Computed values

Q: What does DFT-r2SCAN give for interstitial Cl in amorphous InGaZnO4 (charge -1, as a chloride ion, with Cl bonded to In at 2.65 Å, Zn at 2.75 Å, Zn at 2.75 Å, In at 2.95 Å) (remark: a learned potential made the glass)?
A: The highest harmonic wavenumber of the defect's atoms, with the host held is 242 cm-1 and the Bader charge of that Cl is -0.72 e.